DFT results

At the HSE12 level, Ta4NiPd5 (Cmmm, #65) shows a theoretical band gap of 0.00 eV.
At the optB88-vdW level, ordered Zr0.5Hf0.5Ru (P4/mmm, #123) shows a volume of 17.1 Å³ per atom.